formula  case  functional  Zr-N Wiberg bond order (bond to the leaving group)  intrinsic atomic orbital charge on the central Zr [e]  intrinsic atomic orbital charge on the leaving N [e]  Zr-Cl Wiberg bond order (forming bond)
first transition state in the aqueous cleavage of the Zr-N bond of Zr(OH)3-NH2 (a cluster model of the oxidised surface of a nitride of Zr) by HCl  3 further explicit waters, etchant at 1 mol/L, its parts already together, a path on which the metal first binds the new group; at this point: Zr-Cl forms  ωB97M-V/SMD//B3LYP-D4  0.39  1.72  -0.78  0.13
first transition state in the aqueous cleavage of the Zr-N bond of Zr(OH)3-NHZr(OH)3 (a cluster model of the oxidised surface of a nitride of Zr) by HCl  3 further explicit waters, etchant at 1 mol/L, its parts already together, a path on which the metal first binds the new group; at this point: Zr-Cl forms  ωB97M-V/SMD//B3LYP-D4  0.53  1.75  -0.96  0.10